Computed values

- polar orthorhombic (Pca21) HfO2 with La on 6.25% of the cation sites and Ta on 6.25% of the cation sites, 0 GPa, one Hf28La2Ta2O64 quasirandom supercell, spatially uniform +P to −P switching, cross-plane oxygen motion through Pbcm: PBEsol (remark: not checked against measurements) transition-state energy for polarization switching, relative to the initial polar state 151.1 meV per formula unit, ΔE between final and initial polarization states, E_final − E_initial, with dopants kept on their original sites 0.5 meV per formula unit, spontaneous polarisation along c, taken as half the switched charge 68.3 μC/cm²
- Si (elemental silicon), Co in an interstitial position, charge +1, spin 1, about Td symmetry, nucleus: Si with 4 Si at 2.35 to 2.36 Å, 4.78 Å from the atom with the most spin, mean of 4 alike: HSE06 (remark: the isotropic part lacks core polarization) isotropic hyperfine constant a(²⁹Si) 2.61 MHz, axial spin-dipolar term b of the ²⁹Si A-tensor (A∥ = a_iso + 2b) 0.04 MHz
- InP (F-43m) with Ge on 3.12% of the P sites (6.1×10²⁰ cm⁻³), periodic array of neutral dopants, at the undoped r2SCAN+rVV10 lattice, no spin-orbit coupling: r2SCAN (remark: not checked against measurements) Fermi level position below the VBM in a rigid-band model of the undoped host with the same number of holes 0.175 eV, D(EF) for rigid bands of the pure host at matched hole density 5.3e+21 per eV per cm³
- surface-bound SiH2F2 on PtSi (011) in the b < a < c axis setting, Si-terminated: optB88-vdW//rev-vdW-DF2 (remark: the same calculation in rev-vdW-DF2 missed its lab check on binding energies) G_ads (harmonic), 10 Pa, 200 °C 0.78 eV, G_ads (harmonic), 10 Pa, 300 °C 0.99 eV, G_ads (harmonic), 10 Pa, 400 °C 1.20 eV
- fluorinated bixbyite In2O3(111), with 3.4 F per nm², ligand transfer F* + SiCl2(CH3)2 → Cl* + SiFCl(CH3)2, which hands Cl to a top In atom (originally bonded to 3 O and 3 F), 1.78 nm² cell: transition-state theory on RPBE//r²SCAN+rVV10 (remark: r2SCAN+rVV10 missed its lab check on barriers) common logarithm of the reaction frequency per free site in s⁻¹ at 150 °C, gas supplied at 1 Torr -21.0, common logarithm of the reaction frequency per free site in s⁻¹ at 250 °C, gas supplied at 1 Torr -17.0, common logarithm of the reaction frequency per free site in s⁻¹ at 350 °C, gas supplied at 1 Torr -14.2
- amorphous oxide with a metal composition of In:Ga:Zn = 10:1:1, O atom (bonded to 3 In and 1 Ga at 1.86 to 2.37 Å), defect-free, melt-quenched sample 3: LAK on r²SCAN geometries (remark: such values missed their lab check; a learned potential made the glass) electric quadrupole coupling constant C_Q of the O-17 nucleus -2.94 MHz
- hydroxylated m-ZrO2(-111) at a bridging OH coverage of 4.5 nm⁻², surface Zr atom (bonded to 6 O; 1.8 Å below the adsorbate-free surface's top heavy atom) beside reacted HfCp(NMe2)3 (turned into C11H24HfN3 (with H from the slab, on O)), coverage = 0.75/nm2: r²SCAN ΔSCF on r²SCAN+rVV10 geometries (remark: its lab check passed, but had no case like this; other products may be lower; less sure, as electrons probably drifted into a level that the hole pulls down; less sure for a transition metal in a compound) Zr 3d5/2 chemical shift referenced to the substrate's own Zr 3d5/2 line 0.01 eV, ΔBE_final(Zr 3d5/2) vs. substrate peak -0.03 eV
- the reaction AlH3(N(CH3)3)* → AlH2(N(CH3)3)* + H* on Cu(111): rev-vdW-DF2 (remark: this method missed its lab check; it probably has a faster way to split) activation barrier relative to the adsorbed reactant 0.08 eV, TS energy vs. gas-phase reactant -1.47 eV